DFT results

DFT (r2SCAN) predicts that the (1 0 0) face of Ta₆WMo in I4/mmm (11.4 Å thick) (remark: doubtful) has a density of states within about 0.2 eV of the Fermi level of 0.889 states/eV per atom.
hybrid DFT (HSE06) gives Li₃Ba₃SbBi₂ in P6̄2m a hole mass (harmonic mean over directions) of 0.213 m_e.
hybrid DFT (HSE06) predicts that the (101̄0) face of MoCo₂ in P6₃/mmc (4.0 Å thick) has a magnetic moment of 1.1 μB/atom.
hybrid DFT (HSE06) gives the (101) surface of NbAu2Zn3 in P4/mmm (8.3 Å film) a work function of 4.7 eV.
PET-OMat-S (machine-learned potential) gives the (1 0 1) face of Sc₅Ru₄Pt in P4/mmm (12.5 Å thick) a surface energy of 2.0 J/m2.
r2SCAN+D3(BJ) gives a neutral H interstitial in Hf4TaSe10 in C2/m (30-atom cell) a density of states within about 0.4 eV of the Fermi level of 0.197 states/eV per atom.
PET-OMat-S (machine-learned potential) gives Ti₄Ru₃Cu in Fmmm a formation energy of -0.6 eV/atom.
PBEsol+DMFT predicts that Hf substituting for Co (site 1 of 2) in C14 TaCo2 in P63/mmc (1 in 24) has a largest lasting moment of a d shell in the paramagnet of 0.423 μB and a largest instantaneous moment of a d shell of 1.517 μB.
hybrid DFT (HSE06) predicts that a neutral Se vacancy (4-fold site) in NaAlSe₂ in C2/m (32-atom cell, μi = μi(pure element)) has a formation energy of 3.4 eV.
DFT (PBEsol) gives Ti₂CAs in R3̄m (remark: without LO-TO splitting) a highest zone-center phonon of 597 cm-1.
r2SCAN-L predicts that Fe at the Co position (site 1 of 5) in RhCo₄ in P6̄m2 (12.5% Fe doping) has a density of states within about 0.4 eV of the Fermi level of 1.052 states/eV per atom, a spin polarisation near the Fermi level of -46.68 %, a net spin moment of the cell of 15.62 μB and a largest spin moment on one atom of 2.610 μB.
DFT (r2SCAN) gives InMnF₃ in Ama2 (remark: not the ground state) a calculated band gap of 2.3 eV.
PET-OMAD-S (machine-learned potential) gives Zr₂ZnN in Cmcm a volume of 15 Å³/atom.
r2SCAN+SOC predicts that the (100) surface of Nb2CuSi2 in Immm (7.3 Å film) has a work function of 4.3 eV.
DFT (r2SCAN) predicts that a neutral Ru antisite on the vanadium site in NbVRu₂ in P4/mmm (32-atom simulation cell) has a density of states within about 0.4 eV of the Fermi level of 0.935 states/eV per atom.
DFT (r2SCAN) predicts that a (100)-oriented film of silver nickelate (approximately 10 Å thick, indexed in the ordered unit cell, with Se on the outermost O sites) has a density of states within about 0.2 eV of the Fermi level of 0.124 states/eV per atom, a spin polarisation near the Fermi level of 38.51 % and a largest spin moment on one atom of 1.355 μB.
DFT (PBEsol) gives La at the Sr position in Sr₂Pd₄GeAs₃ in C222 (1 of 6 replaced) a density of states within about 0.4 eV of the Fermi level of 0.510 states/eV per atom.
TASK gives the (1 0 0) face of MnAg₃S₄ in I4̄2m (14.0 Å thick) a work function of 5.9 eV.
hybrid DFT (HSE06) predicts that Ge at the Al position in D03 Cu₃Al (1 of 8 replaced) (remark: doubtful) has a substitution energy of 0.8 eV.
hybrid DFT (HSE06) gives the (0 1 0) face of Mn₅Ga₆ in Immm (9.2 Å thick) a density of states within about 0.2 eV of the Fermi level of 0.397 states/eV per atom, a spin polarisation near the Fermi level of -25.58 % and a largest spin moment on one atom of 4.347 μB.
PET-OMat-S+D3(BJ) (machine-learned potential) gives Zr at the Cu position in chalcopyrite copper indium telluride (1 of 8 replaced) a substitution energy of 0.8 eV.
DFT (r2SCAN) gives Mg at the Li position (site 1 of 3) in Li₃NpO₄ in Fmmm (1 of 12 replaced) (remark: doubtful: the result may have an error that comes from the set-up or the analysis) a calculated widest gap near the Fermi level of 0.447 eV.
rev-vdW-DF2 gives Cd₃SnPb₂As₃Sb₃ in Cm a density of states within about 0.4 eV of the Fermi level of 0.184 states/eV per atom.
hybrid DFT (HSE06) predicts that the (0 1 0) face of Mn₅FeCo₆ in Cmmm (6.0 Å thick) has a calculated band gap of 0.0 eV.
DFT (r2SCAN) predicts that a neutral Ga antisite on the Sb site in gallium antimonide in R3̄m (gallium-rich, 28 atoms/cell) has a formation energy of 0.7 eV.
HISS predicts that the (0 1 0) face of Fe₂Pt₃Al in Cmmm (5.8 Å thick) (remark: doubtful: it includes the strain energy of another functional's geometry) has a surface energy of 1.9 J/m2.
DFT (PBEsol) predicts that CdSn₅Te₂S₄ in C2/m has a formation energy of -0.4 eV/atom.
WC predicts that CoPd₅HfGe₄ in Amm2 (remark: doubtful: it includes the strain energy of another functional's geometry) has a formation energy of -0.5 eV/atom.
HSE06+D3(BJ) predicts that a neutral Zn vacancy (site 2 of 2) in MgSn₃Zn₂O₆ in Cm (24-atom cell, μi = μi(pure element)) (remark: doubtful: it includes the strain energy of another functional's geometry) has a formation energy of 5.2 eV.
mBEEF gives a neutral Ge vacancy (next to 1 S, 3 Se and 2 Te) in Ge₅S₂Se₂Te in Cm (30-atom cell, μi = μi(pure element)) (remark: doubtful: it includes the strain energy of another functional's geometry) a formation energy of 0.0 eV.
rSCAN gives WAlO4 in I41/a a calculated band gap of 0.0 eV.
PBEsol+DMFT predicts that Ba₄Cu₃O₆Se in Im3̄m has a largest lasting moment of a d shell in the paramagnet of 0.115 μB and a largest instantaneous moment of a d shell of 0.727 μB.